rhombohedral Al3B2P2As3 (space group R3m), C at the P position (next to 1 B), 1/6 substitution by DFT-LDA → computed largest gap near E_F 0.682 eV, computed ε(lowest unoccupied) − ε(highest occupied) 0.000 eV
rhombohedral In2GaAl2Sb5(11-20) surface (space group R3m), slab thickness = 6.8 Å by DFT (PBE) → average nearest-neighbor distance 2.742 Å, slab thickness between the outermost nuclei 5.309 Å, shortest interatomic contact 2.670 Å
tetragonal SnSiO4 (space group P-421m), neutral vacancy on the Si sublattice, calculated in a cell of 24 atoms by DFT-LDA (remark: doubtful: the moment doesn't fit the electron count, so bands are partly filled on this k-mesh) → computed largest gap near E_F 2.077 eV, computed ε(lowest unoccupied) − ε(highest occupied) 0.000 eV
1T-hafnium diselenide (space group P-3m1), 2D slab, 2 ML by MS2 → computed band gap 0.6 eV [measured: bulk HfSe2 (P-3m1): band gap 1.1 eV]
trigonal WMoS3Se (space group P3m1), neutral W-on-S antisite defect (site 2 of 3), calculated in a cell of 24 atoms by optB88-vdW → total spin moment m_s of the cell 2 Bohr magnetons, max. atomic spin moment m_s 1.300 Bohr magnetons
rhombohedral AlCu (space group R-3m), neutral C interstitial, 32-atom supercell, Al-rich conditions by DFT (PBE) → formation enthalpy 1.9 eV
monoclinic MoCrO5S (space group Pm), 2D slab, thickness 1 layer by DFT (PBE) (remark: doubtful) → IP 7.9 eV
trigonal MgSn2SSe2 (space group P-3m1), neutral vacancy on the Mg sublattice, 24-atom supercell, elemental reference states by SevenNet-0 (machine-learned potential) → formation enthalpy 2.1 eV
triclinic Si2GeN4 (space group P1) by DFT-LDA → CBM effective mass 0.50 m₀
trigonal ZrSSe (space group P-3m1), 2D slab, thickness 1 layer by DFT (PBE) (remark: doubtful) → IP 6.5 eV
orthorhombic Fe2PtNi(110) surface (space group Pmmm), slab thickness = 4.2 Å by DFT-LDA (remark: doubtful: it includes the strain energy of another functional's geometry) → specific surface energy 2.4 J m-2
rhombohedral In2GaAlSe6 (space group R3) by DFT (PBE) → ΔE_f -0.5 eV/atom
monoclinic YLuSi2O7 (space group C2) by SevenNet-l3i5 (machine-learned potential) → volume 13 Å³/atom
orthorhombic Ta3As2P(010) surface (space group Imm2), slab thickness = 10.2 Å by DFT (PBEsol) → specific surface energy 2.8 J m-2
hexagonal InTe (indium monotelluride) (space group P-6m2), 2D slab, 2 ML by r²SCAN+D3(BJ) → orientationally averaged effective hole mass (harmonic average) 1.902 m₀
ZnTlGaO4 (space group R3m), (11-20) surface, 6.8 Å film by DFT (PBEsol) → average nearest-neighbor distance 1.953 Å, slab thickness between the outermost nuclei 5.485 Å, shortest interatomic contact 1.845 Å